DFT results

r²SCAN run on Rb4MoS5 in P21 finished: density = 2.76 g/cm³, energy above competing phases = 52 meV/atom, cohesive energy = 3.46 eV/atom